| Compound | Space group | System | Functional | Result | observed |
|---|---|---|---|---|---|
| MoTa8 | No. 139 | - | DFT (r2SCAN) | lattice constant a 9.871 Å; unit-cell parameter c 3.277 Å | - |
| MgMnSn | P4/nmm | Ca substituting for Mg, 1 in 8 | DFT (r2SCAN) | lattice constant a 4.343 Å; unit-cell parameter c 6.942 Å; average distance from the dopant site to its 9 nearest neighbors 3.199 Å; ΔV/V (per-atom volumes) 2.901 % | - |
| Al3Ni2Ru | No. 164 | - | DFT (r2SCAN) | lattice constant a 4.106 Å; unit-cell parameter c 5.052 Å | - |
| ZnK4Sb2 | No. 166 | Ga substitutional on Zn (Ga(Zn)), site fraction 1/4 | DFT (r2SCAN) | lattice constant a 6.003 Å; unit-cell parameter c 28.84 Å; average distance from the dopant site to its 2 nearest neighbors 2.498 Å; ΔV/V (per-atom volumes) 0.136 % | - |
| GaPd2Sc | No. 194 | - | DFT (r2SCAN) | lattice constant a 4.278 Å; unit-cell parameter c 8.562 Å; volumetric mass density 8.016 g/cm3; mean nearest-neighbor separation 2.643 Å; min. internuclear distance 2.575 Å | - |
| chalcopyrite silver aluminum ditelluride | - | Sn substitutional on Ag (Sn(Ag)), site fraction 1/8 | DFT (r2SCAN) | lattice constant a 6.511 Å; unit-cell parameter c 11.91 Å; average distance from the dopant site to its 4 nearest neighbors 3.055 Å; ΔV/V (per-atom volumes) 2.679 % | - |
| Al4Ir5Ta | No. 123 | - | DFT (r2SCAN) | lattice constant a 2.937 Å; unit-cell parameter c 16.07 Å | - |
| GaCu8Y3 | No. 8 | Ag substitutional on Cu (Ag(Cu)) (site 2 of 4), site fraction 1/24 | DFT (r2SCAN) | lattice constant a 8.877 Å; b lattice parameter 5.128 Å; unit-cell parameter c 8.960 Å; average distance from the dopant site to its 6 nearest neighbors 2.670 Å; ΔV/V (per-atom volumes) 1.285 % | - |
| W4SrO12 | No. 229 | - | DFT (r2SCAN) | lattice constant a 7.683 Å | - |
| Cu3AsS4 | No. 215 | P substitutional on As (P(As)), site fraction 1/4 | DFT (r2SCAN) | lattice constant a 5.233 Å; average distance from the dopant site to its 4 nearest neighbors 2.109 Å; ΔV/V (per-atom volumes) -1.317 % | - |
| BiAg2SrF8 | No. 2 | - | DFT (r2SCAN) | lattice constant a 4.065 Å; b lattice parameter 5.607 Å; unit-cell parameter c 7.998 Å | - |
| hexagonal perovskite barium nickel trioxide | - | - | DFT (r2SCAN) | lattice constant a 5.650 Å; unit-cell parameter c 4.779 Å | a = 5.629, c = 4.811 Å (2H-BaNiO3 type) |
| In2Ba4O | No. 11 | - | DFT (r2SCAN) | lattice constant a 8.504 Å; b lattice parameter 7.547 Å; unit-cell parameter c 9.175 Å | - |
| Nb4AsP3 | Pm | Ge substituting for As (site 2 of 2), 1 in 4 | DFT (r2SCAN) | lattice constant a 6.730 Å; b lattice parameter 3.382 Å; unit-cell parameter c 11.99 Å; average distance from the dopant site to its 6 nearest neighbors 2.614 Å; ΔV/V (per-atom volumes) 0.006 % | - |
| B19 PdTi | - | Pt substitutional on Pd (Pt(Pd)), site fraction 1/16 | DFT (r2SCAN) | lattice constant a 4.570 Å; b lattice parameter 2.774 Å; unit-cell parameter c 4.870 Å; average distance from the dopant site to its 12 nearest neighbors 2.785 Å; ΔV/V (per-atom volumes) -0.003 % | - |
| Zr4C3P | No. 194 | Sc substitutional on Zr (Sc(Zr)) (6-fold site), site fraction 1/24 | DFT (r2SCAN) | lattice constant a 3.403 Å; unit-cell parameter c 23.02 Å; average distance from the dopant site to its 6 nearest neighbors 2.414 Å; ΔV/V (per-atom volumes) 0.010 % | - |
| NbZr4C5 | No. 139 | Hf substitutional on Nb (Hf(Nb)), site fraction 1/5 | DFT (r2SCAN) | lattice constant a 3.303 Å; unit-cell parameter c 23.33 Å; average distance from the dopant site to its 6 nearest neighbors 2.341 Å; ΔV/V (per-atom volumes) 0.426 % | - |
| Hg5SeTe4 | I-4 | - | DFT (r2SCAN) | lattice constant a 10.26 Å; unit-cell parameter c 6.504 Å | - |
| ilmenite-type zinc metagermanate | - | P substitutional on Ge (P(Ge)), site fraction 1/8 | DFT (r2SCAN) | lattice constant a 4.958 Å; unit-cell parameter c 13.97 Å; average distance from the dopant site to its 6 nearest neighbors 1.737 Å; ΔV/V (per-atom volumes) 0.512 % | - |
| G-phase Al16Co7Ti6 | - | Ni substitutional on Co (Ni(Co)) (site 1 of 2), site fraction 1/7 | DFT (PBEsol) | lattice constant a 11.67 Å; average distance from the dopant site to its 8 nearest neighbors 2.417 Å; ΔV/V (per-atom volumes) 0.290 % | - |
| NiPt8La3 | No. 166 | Y substitutional on La (Y(La)) (20-fold site), site fraction 1/12 | DFT (r2SCAN) | lattice constant a 5.448 Å; unit-cell parameter c 26.34 Å; average distance from the dopant site to its 20 nearest neighbors 3.422 Å; ΔV/V (per-atom volumes) -0.370 % | - |
| Mg2Hg5Te7 | Cm | In substituting for Hg (site 1 of 5), 1 in 15 | DFT (r2SCAN) | lattice constant a 8.094 Å; b lattice parameter 4.673 Å; unit-cell parameter c 26.32 Å; average distance from the dopant site to its 4 nearest neighbors 2.842 Å; ΔV/V (per-atom volumes) 0.995 % | - |
| SnIn2S | No. 122 | As substitutional on Sn (As(Sn)), site fraction 1/8 | DFT (r2SCAN) | lattice constant a 6.229 Å; unit-cell parameter c 12.73 Å; average distance from the dopant site to its 4 nearest neighbors 2.693 Å; ΔV/V (per-atom volumes) -0.684 % | - |
| CoCaLiH6 | - | (110) thin film, thickness ≈ 9 Å | DFT (PBEsol) | lattice constant a 4.736 Å; b lattice parameter 6.698 Å; thickness t measured between outermost atomic centres 9.047 Å | - |
| AlIn3As3Sb | No. 6 | - | DFT (r2SCAN) | lattice constant a 6.098 Å; b lattice parameter 4.315 Å; unit-cell parameter c 8.667 Å | - |
| tungsten digermanide (WGe2) | No. 139 | Sn substitutional on W (Sn(W)), site fraction 1/9 | DFT (r2SCAN) | lattice constant a 3.373 Å; unit-cell parameter c 8.284 Å; average distance from the dopant site to its 10 nearest neighbors 2.853 Å; ΔV/V (per-atom volumes) 4.299 % | - |
| PtSi3As2 | No. 1 | Ga substitutional on Si (Ga(Si)) (site 1 of 6), site fraction 1/18 | DFT (r2SCAN) | lattice constant a 5.025 Å; b lattice parameter 5.699 Å; unit-cell parameter c 8.276 Å; average distance from the dopant site to its 4 nearest neighbors 2.434 Å; ΔV/V (per-atom volumes) 0.459 % | - |
| α-PbO2-type germanium(IV) oxide | - | Se substitutional on O (Se(O)), site fraction 1/16 | DFT (r2SCAN) | lattice constant a 4.445 Å; b lattice parameter 5.500 Å; unit-cell parameter c 4.863 Å; average distance from the dopant site to its 3 nearest neighbors 2.243 Å; ΔV/V (per-atom volumes) 8.535 % | - |
| Sc5Ge2Te2 | No. 64 | As substitutional on Ge (As(Ge)), site fraction 1/8 | DFT (r2SCAN) | lattice constant a 14.29 Å; b lattice parameter 7.412 Å; unit-cell parameter c 7.427 Å; average distance from the dopant site to its 9 nearest neighbors 2.848 Å; ΔV/V (per-atom volumes) -0.181 % | - |
| HfSi2 | C2/c | Co substituting for Si (next to 4 Hf and 4 Si), 1 in 20 | DFT (r2SCAN) | lattice constant a 3.664 Å; b lattice parameter 14.44 Å; unit-cell parameter c 3.641 Å; average distance from the dopant site to its 8 nearest neighbors 2.629 Å; ΔV/V (per-atom volumes) -0.850 % | - |
| InAu6 | No. 123 | Mg substitutional on In (Mg(In)), site fraction 1/4 | DFT (r2SCAN) | lattice constant a 4.038 Å; unit-cell parameter c 8.252 Å; average distance from the dopant site to its 12 nearest neighbors 2.901 Å; ΔV/V (per-atom volumes) -0.695 % | - |
| SnZn2GeAs4 | No. 82 | In substitutional on Sn (In(Sn)), site fraction 1/5 | DFT (r2SCAN) | lattice constant a 5.761 Å; unit-cell parameter c 11.49 Å; average distance from the dopant site to its 4 nearest neighbors 2.612 Å; ΔV/V (per-atom volumes) -0.182 % | - |